DFT results

Compound & System & Method & Remark & O 1s BE shift (initial state only) vs. mean O BE of the defect-free film [eV] & O 1s binding energy shift in the initial-state approximation, relative to the same atom without the defect [eV] \\
\hline
reduced-density amorphous InGaZnO$_4$ (ρ = 5.24 g cm⁻³) & O atom (bonded to 1 Ga and 2 Zn; 3.43 Å from the defect) at interstitial H (charge -1; as a hydroxyl; nearest metals Ga at 2.5 Å, Zn at 2.5 Å, In at 2.7 Å, Zn at 3.0 Å and In at 3.1 Å) & r2SCAN & not checked against measurements; a learned potential made the glass; it may ionize in a larger cell; metals trap two of the electrons, and in HSE06 such forms are almost never as stable as charge +1; includes a lasting rearrangement of the glass; without the cell's charged background, about 0.2 eV higher per unit of positive charge; with the core hole its sign may differ & -0.24 & -0.09 \\
amorphous oxide with a metal composition of In:Ga:Zn = 3:1:2 & O atom (bonded to 2 In and 1 Zn; 3.85 Å from the defect) at interstitial H (charge -1; as H on metal; nearest metals Zn at 1.8 Å, In at 1.9 Å, In at 2.8 Å, Zn at 3.1 Å and Ga at 3.3 Å) & r2SCAN & not checked against measurements; a learned potential made the glass; usually not the lowest form at this charge; without the cell's charged background, about 0.2 eV higher per unit of positive charge; with the core hole its sign may differ & -0.25 & -0.15 \\
amorphous In-Ga-Zn oxide (In:Ga:Zn = 2:1:1) & O atom (bonded to 2 In and 1 Ga; 2.72 Å from the defect) at an O vacancy holding one H (charge -1; as H on metal; the missing O was bonded to 1 In and 2 Ga; nearest metals Ga at 1.9 Å, In at 2.0 Å, Ga at 2.7 Å, Zn at 3.1 Å and Zn at 3.3 Å) & r2SCAN & not checked against measurements; a learned potential made the glass; it may ionize in a larger cell; metals trap two of the electrons, and in HSE06 such forms are almost never as stable as charge +1; without the cell's charged background, about 0.2 eV higher per unit of positive charge; with the core hole its sign may differ & 0.01 & 0.25 \\
amorphous In-Ga oxide (In:Ga = 1:1) & O atom (bonded to 2 In and 1 Ga; to 3 In and 1 Ga without the defect; 2.06 Å from the defect) at an O vacancy (charge +2; the missing O was bonded to 1 In and 2 Ga; nearest metals In at 2.1 Å, Ga at 2.2 Å, Ga at 2.3 Å, Ga at 2.7 Å and Ga at 3.2 Å) & r2SCAN & not checked against measurements; a learned potential made the glass; includes a lasting rearrangement of the glass; without the cell's charged background, about 0.2 eV higher per unit of positive charge; with the core hole its sign may differ & 0.07 & 0.51 \\